First-principles data

ligand exchange reaction [Ce(H2O)8]³⁺ + NO3⁻ → [Ce(NO3)(H2O)7]²⁺ + H2O in water, ligand, in any protonation state: nitrate by ωB97M-V/SMD//B3LYP-D4 with 12 explicit outer waters (remark: this method missed its lab check; the method's mean absolute error on like measurements is 1.8 log units) -> base-10 logarithm of the binding constant K at 25 °C -1.1, ΔG° of reaction at 25 °C 6.5 kJ mol⁻¹
the aqueous equilibrium [Cr(H2O)6]³⁺ + HO2⁻ ⇌ [Cr(HO2)(H2O)5]²⁺ + H2O, ligand, in any protonation state: peroxide by LC-ωPBE-D3(BJ)/SMD//B3LYP-D4 with no outer waters (remark: the same calculation in ωB97M-V/SMD missed its lab check; the method's mean absolute error on like measurements is 8.8 log units) -> base-10 logarithm of the binding constant K at 25 °C 22.8
the aqueous equilibrium [Fe(H2O)6]²⁺ + C2H2N3⁻ ⇌ [Fe(C2H2N3)(H2O)5]⁺ + H2O, ligand, in any protonation state: 1,2,4-triazole by ωB97M-V/SMD//B3LYP-D4 with no outer waters (remark: this method missed its lab check; the method's mean absolute error on like measurements is 8.1 log units) -> base-10 logarithm of the binding constant K at 25 °C 8.1, ΔG° of reaction at 25 °C -46.3 kJ mol⁻¹
ligand substitution reaction [Ru(H2O)6]³⁺ + C6H5N3 → [Ru(C6H5N3)(H2O)5]³⁺ + H2O in water, ligand, in any protonation state: benzotriazole by r²SCAN-D4/SMD//B3LYP-D4 with no outer waters (remark: the same calculation in ωB97M-V/SMD missed its lab check; the method's mean absolute error on like measurements is 8.8 log units) -> base-10 logarithm of the binding constant K at 25 °C 8.3
the aqueous equilibrium [Pb(H2O)6]²⁺ + C5H7O2⁻ ⇌ [Pb(C5H7O2)(H2O)3]⁺ + 3 H2O, ligand, in any protonation state: acetylacetonate by ωB97M-V/SMD//B3LYP-D4 with 12 explicit outer waters (remark: this method missed its lab check; the method's mean absolute error on like measurements is 1.8 log units) -> base-10 logarithm of the binding constant K at 25 °C 7.7, ΔG° of reaction at 25 °C -44.2 kJ mol⁻¹
the aqueous equilibrium [Cd(H2O)7]²⁺ + C6H4O2²⁻ ⇌ [Cd(C6H4O2)(H2O)3] + 4 H2O, ligand, in any protonation state: catecholate by DLPNO-CCSD(T)/CBS//B3LYP-D4 plus ωB97M-V/SMD solvation with no outer waters (remark: the same calculation in ωB97M-V/SMD missed its lab check; the method's mean absolute error on like measurements is 9.5 log units) -> base-10 logarithm of the binding constant K at 25 °C 24.5
reaction [Fe(NO3)(H2O)5]²⁺ + NO3⁻ ⇌ [Fe(NO3)2(H2O)4]⁺ + H2O in aqueous solution, ligand, in any protonation state: nitrate by ωB97M-V/SMD//B3LYP-D4 with no outer waters (remark: this method missed its lab check; the method's mean absolute error on like measurements is 8.1 log units) -> base-10 logarithm of the binding constant K at 25 °C 1.8, ΔG° of reaction at 25 °C -10.1 kJ mol⁻¹
ligand substitution reaction [Mo(H2O)6]³⁺ + NH3 → [Mo(NH3)(H2O)5]³⁺ + H2O in water by PBE0-D3(BJ)/SMD//B3LYP-D4 with 12 explicit outer waters (remark: the same calculation in ωB97M-V/SMD missed its lab check; the method's mean absolute error on like measurements is 2.2 log units) -> base-10 logarithm of the binding constant K at 25 °C 8.4
reaction [Ni(C2O4)(H2O)4] + C2O4²⁻ ⇌ [Ni(C2O4)2(H2O)2]²⁻ + 2 H2O in aqueous solution, ligand, in any protonation state: oxalate by ωB97M-V/SMD//B3LYP-D4 with 12 explicit outer waters (remark: this method missed its lab check; the method's mean absolute error on like measurements is 1.8 log units) -> base-10 logarithm of the binding constant K at 25 °C 4.0, ΔG° of reaction at 25 °C -23.1 kJ mol⁻¹
aqueous complexation reaction [Ru(NH3)5(H2O)]2+ + NH3 = [Ru(NH3)6]2+ + H2O by ωB97M-V/SMD//B3LYP-D4 with no outer waters (remark: this method missed its lab check; the method's mean absolute error on like measurements is 8.1 log units) -> base-10 logarithm of the binding constant K at 25 °C 6.2, ΔG° of reaction at 25 °C -35.3 kJ mol⁻¹
ligand exchange reaction [Fe(H2O)6]³⁺ + C6H5O⁻ → [Fe(C6H5O)(H2O)5]²⁺ + H2O in water, ligand, in any protonation state: phenolate by ωB97M-V/C-PCM//B3LYP-D4 with no outer waters (remark: the same calculation in ωB97M-V/SMD missed its lab check; a ligand is largely a radical, so the oxidation state is only formal) -> base-10 logarithm of the binding constant K at 25 °C 33.1
ligand substitution reaction [In(NH3)(H2O)5]³⁺ + NH3 → [In(NH3)2(H2O)4]³⁺ + H2O in water by LC-ωPBE-D3(BJ)/SMD//B3LYP-D4 with no outer waters (remark: the same calculation in ωB97M-V/SMD missed its lab check; the method's mean absolute error on like measurements is 8.8 log units) -> base-10 logarithm of the binding constant K at 25 °C 7.0